Ca2PI (#166) | r2SCAN | mass density: 3.33 g/cc | decomposition energy (negative if stable): -61 meV per atom | energy of cohesion: 3.85 eV per atom